compound & case & theory & remark & mean formation energy per adsorbate (6.5 per nm², against CH4(g) and H2(g)) [eV] \\
\hline
Al/Cu-terminated η2-CuAl(001) slab (axes b < c < a) with adsorbed CH$_3$CH(CH$_2$)CH$_3$ & periodic surface cell of 1.23 square nanometres & r2SCAN+rVV10//rev-vdW-DF2 & not checked against measurements; the surface itself rearranges; a forced packing, past saturation & 3.28 \\